a mean-field microkinetic model on r²SCAN+rVV10//rev-vdW-DF2 (worse than guessing on published processes) predicts that thermal ALD of Rh on Rh(111) using Rh(C<sub>2</sub>H<sub>4</sub>)<sub>2</sub>(acac) and N<sub>2</sub>O (doses: 10 Pa for 2 s then 100 Pa for 10 s, with 5 s purges, acac: acetylacetonate) (remark: this model missed its lab check; the model has no sink for the precursor's carbon, so any that stays limits growth; no sign that the precursor is stable; the slab's lower magnetic state isn't used) has a highest temperature of the ALD window (scanned from 50 to 400 °C) of 400 °C.
a mean-field microkinetic model on r²SCAN+rVV10//rev-vdW-DF2 (worse than guessing on published processes) gives thermal atomic layer deposition of iridium on Ir(111) from the CpIr(CO)₂ precursor and O<sub>2</sub> co-reactant (doses: 10 Pa for 2 s then 100 Pa for 10 s, with 5 s purges) (remark: this model missed its lab check; the precursor already loosens a ligand as it lands; the model has no sink for the precursor's carbon, so any that stays limits growth; no sign that the precursor is stable) a highest temperature of the ALD window (scanned from 50 to 400 °C) of 400 °C.
a mean-field microkinetic model on r²SCAN+rVV10//rev-vdW-DF2 (worse than guessing on published processes) predicts that thermal ALD of Ru on Ru(0001) from Ru(tmm)(CO)3, then H2 (doses: 10 Pa for 2 s then 100 Pa for 10 s, with 5 s purges, tmm: trimethylenemethane) (remark: this model missed its lab check; the model has no sink for the precursor's carbon, so any that stays limits growth; no sign that the precursor is stable) has a highest temperature of the ALD window (scanned from 50 to 400 °C) of 400 °C.
a mean-field microkinetic model on optB88-vdW//rev-vdW-DF2 (worse than guessing on published processes) gives the Mo((CH<sub>3</sub>)<sub>3</sub>CN)2(N(CH<sub>3</sub>)<sub>2</sub>)2/purge/HCOOH/purge sequence for thermal ALD of Mo on Mo(321) (doses: 10 Pa for 2 s then 100 Pa for 10 s, with 5 s purges) (remark: this model missed its lab check; every site acts as a step edge in the model; the model has no sink for the precursor's carbon, so any that stays limits growth; no sign that the precursor is stable; saturation is unsure, as dense layers rebuild the surface) a highest temperature of the ALD window (scanned from 50 to 400 °C) of 400 °C.
a mean-field microkinetic model on r²SCAN+rVV10//rev-vdW-DF2 (worse than guessing on published processes) predicts that thermal ALD of IrAl on Al/Ir-terminated IrAl(110) from IrCp(CO)2, then Al(CH3)3, then H2 (doses: 10 Pa for 2 s then 100 Pa for 10 s then 100 Pa for 10 s, with 5 s purges) (remark: this model missed its lab check; the model has no sink for the precursor's carbon, so any that stays limits growth; no sign that the precursor is stable) has a highest temperature of the ALD window (scanned from 50 to 400 °C) of 400 °C.